DFT results

RPBE predicts that B diffusion along the (21-31) twin boundary in hcp Ru (remark: the same calculation in r2SCAN missed its lab check) has an energy change on segregation from the lowest-energy site in bulk Ru (negative if energetically favourable) of -2.09 eV.